First-principles data

When a (112)-oriented tetragonal W₅Mo₃ surface [P4/mmm] is calculated with r2SCAN meta-GGA, the E_surf is 3.64 J m-2.